Computed values

## ordered Hf0.5Zr0.5O2 (Pc), nearest-neighbor C_O–Y_Hf pair, polar orthorhombic phase, Hf and Zr in alternate (001) planes, charge -1, on the O site with 2 Hf at 2.12 to 2.24 Å and 2 Zr at 2.15 to 2.26 Å, atom: Y with 7 O at 2.22 to 2.98 Å and 1 C at 2.45 Å, part of the defect
r2SCAN ΔSCF results
remark: such values missed their lab check, which had only other elements
Y 3d core-level binding energy shift relative to substitutional Y on the Hf site in charge state -1: 0.13 eV
initial-state Y 3d binding-energy shift with respect to the Y_Hf defect with charge -1: 0.37 eV
final-state contribution to the Y 3d core-level shift relative to Y on the Hf site in charge state -1: -0.24 eV